When Hf4IrAg [P4/mmm] is calculated with DFT (r2SCAN), the density is 14.33 g/cm³, the energy above competing phases is 53 meV/atom and the states at Fermi level is 0.51 per eV per atom.
We ran HSEsol on CsEr2Cu3S5 [No. 63] and found that its density is 6.12 g/cm³ and its energy above competing phases is -29 meV/atom.